We ran r2SCAN+U on ScCr2F7 [C2/m] and found that its energy of the lowest non-altermagnetic order relative to the lowest altermagnetic order is -0.1 meV per magnetic atom, its mean altermagnetic spin-splitting energy ⟨ΔE⟩ is 0.001 eV and its largest altermagnetic band splitting is 0.03 eV.
We ran r2SCAN+U on K2CoVO4(OH) [P21] and found that its energy of the lowest non-altermagnetic order relative to the lowest altermagnetic order is 0.0 meV per magnetic atom, its mean altermagnetic spin-splitting energy ⟨ΔE⟩ is 0.007 eV and its largest altermagnetic band splitting is 0.04 eV.
When Ba3Fe8Ge3As5 [Amm2] is calculated with r²SCAN, the energy of the lowest non-altermagnetic order relative to the lowest altermagnetic order is 8.1 meV per magnetic atom, the mean altermagnetic spin-splitting energy ⟨ΔE⟩ is 0.031 eV, the largest altermagnetic band splitting is 0.33 eV and the spin polarisation of the current along its most favourable direction is 10 %.
When CuCrF6 [P21/m] is calculated with r2SCAN+U, the energy of the lowest non-altermagnetic order relative to the lowest altermagnetic order is 27.1 meV per magnetic atom, the mean altermagnetic spin-splitting energy ⟨ΔE⟩ is 0.002 eV and the largest altermagnetic band splitting is 0.01 eV.
When CsCr2OS2 [Pmma] is calculated with r²SCAN, the energy of the lowest non-altermagnetic order relative to the lowest altermagnetic order is 1.6 meV per magnetic atom, the mean altermagnetic spin-splitting energy ⟨ΔE⟩ is 0.051 eV, the largest altermagnetic band splitting is 0.25 eV and the spin polarisation of the current along its most favourable direction is 30 %.
We ran r²SCAN on Na5Mn6Sb4As2 [Cmm2] and found that its energy of the lowest non-altermagnetic order relative to the lowest altermagnetic order is 0.2 meV per magnetic atom, its mean altermagnetic spin-splitting energy ⟨ΔE⟩ is 0.064 eV, its largest altermagnetic band splitting is 0.29 eV and its spin polarisation of the current along its most favourable direction is 36 %.
When AgFeSe2 [Pna21] is calculated with r²SCAN, the energy of the lowest non-altermagnetic order relative to the lowest altermagnetic order is 82.3 meV per magnetic atom, the mean altermagnetic spin-splitting energy ⟨ΔE⟩ is 0.015 eV and the largest altermagnetic band splitting is 0.14 eV.
When MnWI5 [C2221] is calculated with r2SCAN+U+rVV10, the energy of the lowest non-altermagnetic order relative to the lowest altermagnetic order is 0.2 meV per magnetic atom, the mean altermagnetic spin-splitting energy ⟨ΔE⟩ is 0.024 eV and the largest altermagnetic band splitting is 0.16 eV.
When iron oxyhydroxide (FeO(OH)) [Pna21] is calculated with r²SCAN, the energy of the lowest non-altermagnetic order relative to the lowest altermagnetic order is 38.5 meV per magnetic atom.
When CoNbTe2 [P21/c] is calculated with r2SCAN+rVV10, the energy of the lowest non-altermagnetic order relative to the lowest altermagnetic order is 3.0 meV per magnetic atom, the mean altermagnetic spin-splitting energy ⟨ΔE⟩ is 0.048 eV, the largest altermagnetic band splitting is 0.29 eV and the spin polarisation of the current along its most favourable direction is 6 %.
When Fe2SeI4 [C2] is calculated with GGA-PBE, the energy of the lowest non-altermagnetic order relative to the lowest altermagnetic order is 3.7 meV per magnetic atom, the mean altermagnetic spin-splitting energy ⟨ΔE⟩ is 0.059 eV and the largest altermagnetic band splitting is 0.37 eV.
We ran r2SCAN+U on VTcO4 [I41md] and found that its energy of the lowest non-altermagnetic order relative to the lowest altermagnetic order is -19.2 meV per magnetic atom.
We ran r²SCAN on Na2Fe2SeS3 [P21] and found that its energy of the lowest non-altermagnetic order relative to the lowest altermagnetic order is 76.8 meV per magnetic atom, its mean altermagnetic spin-splitting energy ⟨ΔE⟩ is 0.032 eV and its largest altermagnetic band splitting is 0.16 eV.
We ran r²SCAN on Mn5CoGa2 [Pmn21] and found that its energy of the lowest non-altermagnetic order relative to the lowest altermagnetic order is 44.9 meV per magnetic atom, its mean altermagnetic spin-splitting energy ⟨ΔE⟩ is 0.036 eV, its largest altermagnetic band splitting is 0.23 eV and its spin polarisation of the current along its most favourable direction is 56 %.
We ran r²SCAN on MgFe2SiN4 [Pmn21] and found that its energy of the lowest non-altermagnetic order relative to the lowest altermagnetic order is 11.9 meV per magnetic atom, its mean altermagnetic spin-splitting energy ⟨ΔE⟩ is 0.024 eV and its largest altermagnetic band splitting is 0.13 eV.
When LiCuFe2Te2Se2 [P2221] is calculated with GGA-PBEsol, the energy of the lowest non-altermagnetic order relative to the lowest altermagnetic order is 89.4 meV per magnetic atom, the mean altermagnetic spin-splitting energy ⟨ΔE⟩ is 0.042 eV, the largest altermagnetic band splitting is 0.27 eV and the spin polarisation of the current along its most favourable direction is 5 %.
When Fe2GeO5 [I41/amd] is calculated with PBE+U, the energy of the lowest non-altermagnetic order relative to the lowest altermagnetic order is 1.3 meV per magnetic atom, the mean altermagnetic spin-splitting energy ⟨ΔE⟩ is 0.090 eV and the largest altermagnetic band splitting is 0.46 eV.
When Mn2SiO4 [I-42d] is calculated with r2SCAN+U, the energy of the lowest non-altermagnetic order relative to the lowest altermagnetic order is 17.2 meV per magnetic atom, the mean altermagnetic spin-splitting energy ⟨ΔE⟩ is 0.026 eV and the largest altermagnetic band splitting is 0.29 eV.
When Fe2(NH3)2S3 [R32] is calculated with r²SCAN, the energy of the lowest non-altermagnetic order relative to the lowest altermagnetic order is 3.1 meV per magnetic atom and the largest altermagnetic band splitting is 0.07 eV.